| Formula | Case | Method | Remark | Areal density of contacts from the film's O to the electrode's Mo [per nm²] | Shortest length of contacts from the film's O to the electrode's Mo [Å] | Mean length of contacts from the film's O to the electrode's Mo [Å] | Areal density of contacts from the film's Zr to the electrode's Mo [per nm²] | Shortest length of contacts from the film's Zr to the electrode's Mo [Å] | Mean length of contacts from the film's Zr to the electrode's Mo [Å] |
|---|---|---|---|---|---|---|---|---|---|
| short-circuited Mo(110)/Hf$_{0.5}$Zr$_{0.5}$O$_2$(001)/Mo(110) capacitor with a polar Pca2_1 film | 8 cation planes thick, ordered alloy, bcc Mo strained to fit the film, abrupt single-domain model, polarization counted from cubic fluorite, with Hf in place of all the outermost cations at its top interface, polarized toward the top interface, at the interface that the polarization points away from | r²SCAN+rVV10 | not checked against measurements | 18.9 | 2.07 | 2.18 | 13.9 | 2.94 | 3.40 |